Simulation summary

When a dilute Al solute in CaAuBi (space group F-43m) is calculated with r²SCAN+rVV10 (remark: it replaces Bi), the heat of solution ΔH_sol at the solubility limit is 0.41 eV and the ΔV is -7.7 Å³ per solute atom.